Simulation summary

Task: estimate the HSE06 on r²SCAN geometries result for 1/3[1-100](0001) slip in hexagonal BeO (beryllium oxide) (space group P63mc, no. 186) (glide set) (remark: not checked against measurements).
Answer: unstable stacking-fault energy, relaxed only along the normal 1725 mJ/m² and generalised stacking fault energy at complete slip, with relaxation restricted to the normal direction 86.4 mJ/m²